Calculated properties

HgZnO2 in #156, lattice fixed to that of CdZnO2 by vdW-DF-cx → calculated band gap 0.00 eV
thortveitite-type manganous pyrophosphate, -1% biaxial strain parallel to (100) by DFT-HSE06 → calculated band gap 4.53 eV
NaSbO3 in Pm-3m by MACE-MPA-0 (machine-learned potential) → shear modulus (Hill average) 99.61 GPa, Young's modulus (Hill average) 244.3 GPa, energy relative to the Pnma structure 70.95 meV/atom, Poisson's ratio (Hill average) 0.226, longitudinal speed of sound in a polycrystal 7.405 km/s, transverse speed of sound in a polycrystal 4.405 km/s
LiCrOF3 in P21 by PBE+U → volume 11.8 Å³/atom
PbSe (lead(II) selenide), atomically thin sheet by DFT (LDA) → mean electron effective mass 0.11 m_e
YSc2In2N5 in #71, +2% biaxial strain parallel to (100) by MACE-MPA-0 (machine-learned potential) → energy relative to the unstrained cell 11.24 meV/atom, mean in-plane stress, positive in tension 6.867 GPa
Ta2CO in P-6m2, at 15 GPa by DFT-PBE → calculated band gap 0.00 eV
MgZnSc4O8 in #216 by revPBE → mean electron effective mass 0.62 m_e
PbSiGe2 in #160 by PET-MAD-S 1.6 (machine-learned potential) (remark: without LO-TO splitting) → highest zone-center phonon frequency 371 cm-1
H-lanthanum borate by DFT-PBE → calculated band gap 4.09 eV
HfZrCN in #156 by PET-OMAD-S (machine-learned potential) → elastic constant C44 19.96 GPa, Poisson's ratio (Hill average) 0.344
VNiSi in F-43m by PET-OMat-S (machine-learned potential) → volume 13.6 Å³/atom
WMo6 in Fmmm, -1% biaxial strain in the (010) plane by DFT-PBEsol → longest distance from W to its first shell of neighbours 2.721 Å, strain normal to the (010) plane 0.901 %
In5AlN6 in Cm, at 2.5 GPa by DFT-PBEsol → calculated smallest direct gap 0.203 eV
ZrTe2 (zirconium ditelluride), atomically thin sheet by HSE06@PBE → calculated band gap 0.92 eV
Fe6PtGe in P4/mmm, -1.6% uniaxial strain along [001] by SevenNet-l3i5 (machine-learned potential) (remark: doubtful: it relaxed to a cell whose proportions differ from the given one's by over 8%) → volume 12.8 Å³/atom